DFT results

LAK on r2SCAN geometries gives a Ga atom (bonded to 5 O; to 6 O without the defect; 3.64 Å from the defect) at an O vacancy holding one H (charge -1; as H on metal; the missing O was bonded to 1 Ga and 3 Zn; nearest metals Zn at 1.6 Å, Zn at 1.8 Å, Ga at 1.9 Å, Zn at 2.0 Å and In at 3.4 Å) in non-crystalline InGaZnO₄ (remark: such values missed their lab check; a learned potential made the glass; metals trap two of the electrons, and in HSE06 such forms are almost never as stable as charge +1) a quadrupole coupling C_Q of ⁷¹Ga of 15.3 MHz. LAK on r2SCAN geometries predicts that a Ga atom (bonded to 5 O; 3.11 Å from the defect) at interstitial H (charge -1; as H on metal; nearest metals Ga at 1.5 Å, In at 2.2 Å, Ga at 2.7 Å, Ga at 3.1 Å and Ga at 3.2 Å) in a-InGaO (In:Ga = 1:5) (remark: such values missed their lab check; a learned potential made the glass; usually not the lowest form at this charge) has a quadrupole coupling C_Q of ⁷¹Ga of 7.7 MHz. LAK on r2SCAN geometries gives a Ga atom (bonded to 4 O; 3.84 Å from the defect) at an O vacancy (charge 0; the missing O was bonded to 2 Ga and 1 Zn; nearest metals Zn at 1.3 Å, Ga at 1.5 Å, Ga at 2.9 Å, Ga at 3.2 Å and Ga at 3.3 Å) in amorphous In-Ga-Zn oxide (In:Ga:Zn = 1:4:1) (remark: such values missed their lab check; a learned potential made the glass; the sign means little, as η is near 1) a quadrupole coupling C_Q of ⁷¹Ga of 12.1 MHz. HSE06 on r2SCAN geometries predicts that a Ga atom (bonded to 4 O; 3.85 Å from the defect) at an O vacancy holding one H (charge +1; as H on metal; the missing O was bonded to 3 In; nearest metals In at 1.9 Å, In at 2.1 Å, In at 2.3 Å, In at 3.1 Å and Ga at 3.3 Å) in amorphous In-Ga-Zn oxide (In:Ga:Zn = 2:1:1) (remark: such values missed their lab check; a learned potential made the glass) has a quadrupole coupling C_Q of ⁷¹Ga of 12.3 MHz. r²SCAN predicts that a Ga atom (bonded to 4 O; 3.42 Å from the defect) at an O vacancy holding one H (charge +1; as H on metal; the missing O was bonded to 2 Ga and 1 Zn; nearest metals Ga at 2.1 Å, Zn at 2.4 Å, Ga at 2.5 Å, Ga at 2.6 Å and Zn at 3.2 Å) in a-GaZnO (Ga:Zn = 2:1) (remark: such values missed their lab check; a learned potential made the glass) has a quadrupole coupling C_Q of ⁷¹Ga of 21.0 MHz and a field-gradient asymmetry η of 0.51. HSE06 on r2SCAN geometries predicts that a Ga atom (bonded to 4 O; 3.22 Å from the defect) at interstitial H (charge -1; as H on metal; nearest metals Ga at 1.6 Å, Ga at 2.3 Å, Ga at 3.0 Å, Ga at 3.1 Å and Ga at 3.2 Å) in amorphous Ga2O3 (remark: such values missed their lab check; a learned potential made the glass; usually not the lowest form at this charge) has a quadrupole coupling C_Q of ⁷¹Ga of -18.9 MHz. HSE06 on r2SCAN geometries gives a Ga atom (bonded to 4 O; 3.70 Å from the defect) at an O vacancy (charge 0; the missing O was bonded to 3 Ga; nearest metals Ga at 1.4 Å, Ga at 1.6 Å, Ga at 2.3 Å, In at 3.2 Å and In at 3.7 Å) in a-InGaO (In:Ga = 1:2) (remark: such values missed their lab check; a learned potential made the glass; includes a lasting rearrangement of the glass) a quadrupole coupling C_Q of ⁷¹Ga of -16.8 MHz. LAK on r2SCAN geometries gives a Ga atom (neighbours O at 1.92, 1.94 and 2.05 Å; H at 1.70 Å; nearest metal Ga at 2.54 Å; 1.7 Å from the defect) at an O vacancy holding one H (charge -1; as H on metal; the missing O was bonded to 2 In and 2 Ga; nearest metals Ga at 1.9 Å, In at 2.1 Å, In at 2.2 Å, Ga at 2.3 Å and Ga at 3.6 Å) in a-InGaO (In:Ga = 1:1) (remark: such values missed their lab check; a learned potential made the glass; metals trap two of the electrons, and in HSE06 such forms are almost never as stable as charge +1) a quadrupole coupling C_Q of ⁷¹Ga of 19.1 MHz and a field-gradient asymmetry η of 0.83.